| formula | symmetry | system | functional | remark | result |
|---|---|---|---|---|---|
| Ga2SiGeO6 | P31m | at 12 GPa | vdW-DF2 | - | theoretical smallest direct gap 3.941 eV |
| Al2 La1 O6 Sc1 | No. 164 | - | MS0 | - | theoretical smallest direct gap 4.435 eV |
| Cl6 K2 Na1 Y1 | No. 148 | (0001) plane strained biaxially by +3%, remaining dimensions unchanged | DFT (r2SCAN) | - | theoretical smallest direct gap 5.824 eV |
| HI3 | P21/m | at 3 GPa | HSE06+D3 | - | theoretical smallest direct gap 1.169 eV |
| C6 N6 O3 | No. 4 | under 2 GPa pressure | HISS | - | theoretical smallest direct gap 4.286 eV |
| Cs2 Hg2 Te3 | No. 12 | shear strain of +3% between the [100] and [010] directions | HSE03 | - | theoretical smallest direct gap 0.806 eV |
| Be3 Cd4 S6 Se1 | No. 160 | - | DFT (r2SCAN) | - | theoretical smallest direct gap 1.886 eV |
| Ba1 Ga2 Hf1 O6 | No. 148 | - | rSCAN | - | theoretical smallest direct gap 4.184 eV |
| Au1 Bi2 Cu1 O2 S2 | No. 115 | - | WC | - | theoretical smallest direct gap 0.462 eV |
| TaRuFeTl | F-43m | - | hybrid DFT (HSE06) | doubtful | theoretical smallest direct gap 0.834 eV |
| cadmium selenate | No. 63 | - | optPBE-vdW | - | theoretical smallest direct gap 1.948 eV |
| CdSc2SnO6 | R3 | -0.5% uniaxial strain along [0001] | r²SCANh | - | theoretical smallest direct gap 4.136 eV; median energy of the optical transitions 9.276 eV |